Calculated properties

Q: What does r2SCAN+rVV10 give for the TiTe (1 1 0) surface [Pnma, orthorhombic] (9.7-Å-thick slab)?
A: The density of states within about 0.2 eV of the Fermi level is 0.842 states/eV per atom.